Calculated properties

## TiRh₄Al₃ (P4/mmm, #123)
derived from r2SCAN and from the RPA on formation and cohesion (on r2SCAN's orbitals) results
negative of the RPA formation enthalpy per unit volume: 12.26 kJ/cm³